Simulation summary

Q: What does DFT (PBEsol) give for WNbVMoO10 (space group Pmm2)?
A: The crystallographic density Dx is 5.131 g/cm³, the average nearest-neighbor distance is 1.772 Å, the unit-cell parameter a is 6.879 Å, the cell length b is 6.890 Å, the unit-cell parameter c is 3.985 Å and the average V nearest-neighbor distance is 1.635 Å.

Q: What does DFT (PBEsol) give for In2ScGa2AlN6 (space group Cm)?
A: The crystallographic density Dx is 5.610 g/cm³, the average nearest-neighbor distance is 1.973 Å, the unit-cell parameter a is 12.19 Å, the cell length b is 3.333 Å, the unit-cell parameter c is 7.903 Å and the conventional-cell β is 104.6 degrees.

Q: What does DFT (PBE) give for CsGaTeS (space group Cc)?
A: The crystallographic density Dx is 3.859 g/cm³, the average nearest-neighbor distance is 2.709 Å, the unit-cell parameter a is 8.788 Å, the cell length b is 12.46 Å, the unit-cell parameter c is 6.418 Å and the conventional-cell β is 117.5 degrees.

Task: estimate the DFT (PBE) result for Ag3AuIn4N4I4 (space group C2).
Answer: crystallographic density Dx 6.370 g/cm³, average nearest-neighbor distance 2.334 Å, unit-cell parameter a 7.773 Å, cell length b 12.99 Å, unit-cell parameter c 7.967 Å and conventional-cell β 90.20 degrees

Q: What does DFT (PBEsol) give for AgPtGa8 (space group C222)?
A: The crystallographic density Dx is 8.020 g/cm³, the average nearest-neighbor distance is 2.600 Å, the unit-cell parameter a is 5.484 Å, the cell length b is 11.67 Å, the unit-cell parameter c is 5.571 Å and the mean Pt–neighbor distance (8 nearest neighbors) is 2.597 Å.

Task: estimate the DFT (PBEsol) result for Sc2GaN3 (space group Cmc2_1).
Answer: crystallographic density Dx 4.473 g/cm³, average nearest-neighbor distance 2.003 Å, unit-cell parameter a 10.73 Å, cell length b 6.193 Å, unit-cell parameter c 4.505 Å and mean Ga–neighbor distance (4 nearest neighbors) 2.002 Å

Task: estimate the DFT (PBE) result for Cs3TlPb4Br12 (space group Pm).
Answer: crystallographic density Dx 5.050 g/cm³, average nearest-neighbor distance 3.127 Å, unit-cell parameter a 10.05 Å, cell length b 4.620 Å, unit-cell parameter c 16.94 Å and conventional-cell β 90.38 degrees

Task: estimate the DFT (PBEsol) result for WTiNb2O8 (space group Pm).
Answer: crystallographic density Dx 6.745 g/cm³, average nearest-neighbor distance 1.980 Å, unit-cell parameter a 4.836 Å, cell length b 2.866 Å, unit-cell parameter c 9.690 Å and conventional-cell β 90.93 degrees

Q: What does DFT (PBE) give for NaLiNb2O6 (space group R3)?
A: The crystallographic density Dx is 4.191 g/cm³, the average nearest-neighbor distance is 1.971 Å, the mean Li–neighbor distance (6 nearest neighbors) is 2.285 Å and the mean Na–neighbor distance (6 nearest neighbors) is 2.392 Å.

Task: estimate the r2SCAN meta-GGA result for LaYLuScO6 (space group R3).
Answer: crystallographic density Dx 5.680 g/cm³, average nearest-neighbor distance 2.176 Å, unit-cell parameter a 5.679 Å, unit-cell parameter c 17.07 Å, mean Y–neighbor distance (6 nearest neighbors) 2.289 Å and mean La–neighbor distance (6 nearest neighbors) 2.448 Å

Q: What does DFT (PBEsol) give for Ga4As3N (space group P-43m)?
A: The crystallographic density Dx is 5.548 g/cm³, the average nearest-neighbor distance is 2.199 Å, the unit-cell parameter a is 5.371 Å, the mean As–neighbor distance (4 nearest neighbors) is 2.426 Å and the mean N–neighbor distance (4 nearest neighbors) is 2.062 Å.

Q: What does DFT (PBEsol) give for ordered In0.75Al0.25N (space group Pm)?
A: The crystallographic density Dx is 6.292 g/cm³, the average nearest-neighbor distance is 2.021 Å, the unit-cell parameter a is 5.550 Å, the cell length b is 3.414 Å, the unit-cell parameter c is 5.955 Å and the conventional-cell β is 90.25 degrees.

Q: What does r2SCAN meta-GGA give for Sn2GeC3Si4 (space group Cm)?
A: The crystallographic density Dx is 4.641 g/cm³, the average nearest-neighbor distance is 2.036 Å, the unit-cell parameter a is 20.57 Å, the cell length b is 3.175 Å, the unit-cell parameter c is 5.154 Å and the conventional-cell β is 102.9 degrees.

Q: What does DFT (PBEsol) give for KRb2Au3Sb2 (space group R-3m)?
A: The crystallographic density Dx is 6.858 g/cm³, the average nearest-neighbor distance is 3.047 Å, the unit-cell parameter a is 6.349 Å, the unit-cell parameter c is 21.73 Å, the mean Rb–neighbor distance (14 nearest neighbors) is 3.728 Å and the mean K–neighbor distance (14 nearest neighbors) is 4.058 Å.

Task: estimate the DFT (PBEsol) result for ordered MgS0.75Se0.125Te0.125 (space group Cm).
Answer: crystallographic density Dx 2.554 g/cm³, average nearest-neighbor distance 2.472 Å, unit-cell parameter a 27.50 Å, cell length b 4.100 Å, unit-cell parameter c 7.082 Å and conventional-cell β 104.9 degrees

Task: estimate the DFT (PBEsol) result for ordered Hf0.5Zr0.5NbO4 (space group I-42m).
Answer: crystallographic density Dx 7.612 g/cm³, average nearest-neighbor distance 2.048 Å, unit-cell parameter a 5.021 Å, unit-cell parameter c 10.10 Å, mean Hf–neighbor distance (4 nearest neighbors) 2.051 Å and mean Zr–neighbor distance (4 nearest neighbors) 2.082 Å

Task: estimate the DFT (PBE) result for TaNbO5 (space group Pmc2_1).
Answer: crystallographic density Dx 4.730 g/cm³, average nearest-neighbor distance 1.865 Å, unit-cell parameter a 3.591 Å, cell length b 5.726 Å, unit-cell parameter c 12.08 Å and mean Ta–neighbor distance (5 nearest neighbors) 1.940 Å

Q: What does DFT (PBEsol) give for Ti8C3N (space group C222)?
A: The crystallographic density Dx is 4.663 g/cm³, the average nearest-neighbor distance is 2.070 Å, the unit-cell parameter a is 5.916 Å, the cell length b is 8.802 Å, the unit-cell parameter c is 5.922 Å and the mean N–neighbor distance (6 nearest neighbors) is 2.076 Å.

Q: What does DFT (PBE) give for ordered Mg0.5Zn0.5Ge0.5Si0.5N2 (space group P1)?
A: The crystallographic density Dx is 4.534 g/cm³, the average nearest-neighbor distance is 1.864 Å, the unit-cell parameter a is 5.147 Å, the cell length b is 5.401 Å, the unit-cell parameter c is 6.493 Å and the mean Mg–neighbor distance (4 nearest neighbors) is 2.094 Å.

Task: estimate the DFT (PBE) result for ordered In0.5Al0.5N (space group Pmn2_1).
Answer: crystallographic density Dx 5.391 g/cm³, average nearest-neighbor distance 1.962 Å, unit-cell parameter a 3.323 Å, cell length b 5.899 Å, unit-cell parameter c 5.337 Å and mean Al–neighbor distance (4 nearest neighbors) 1.941 Å

Q: What does DFT (PBE) give for CuPd3 (space group Pm-3m)?
A: The crystallographic density Dx is 10.93 g/cm³, the average nearest-neighbor distance is 2.740 Å, the unit-cell parameter a is 3.875 Å, the mean Pd–neighbor distance (12 nearest neighbors) is 2.740 Å and the mean Cu–neighbor distance (12 nearest neighbors) is 2.740 Å.

Task: estimate the DFT (PBEsol) result for CdPb2Cl6 (space group P-31m).
Answer: crystallographic density Dx 4.816 g/cm³, average nearest-neighbor distance 2.690 Å, unit-cell parameter a 7.034 Å, unit-cell parameter c 5.951 Å and mean Pb–neighbor distance (6 nearest neighbors) 2.873 Å

Task: estimate the DFT (PBE) result for Na4SeSO8 (space group F222).
Answer: crystallographic density Dx 2.818 g/cm³, average nearest-neighbor distance 1.811 Å, unit-cell parameter a 6.083 Å, cell length b 10.16 Å, unit-cell parameter c 12.63 Å and mean S–neighbor distance (4 nearest neighbors) 1.499 Å

Q: What does DFT (PBEsol) give for InAl2Ga3N6 (space group P1)?
A: The crystallographic density Dx is 5.480 g/cm³, the average nearest-neighbor distance is 1.924 Å, the unit-cell parameter a is 5.568 Å, the cell length b is 5.570 Å, the unit-cell parameter c is 6.119 Å and the mean Ga–neighbor distance (4 nearest neighbors) is 1.959 Å.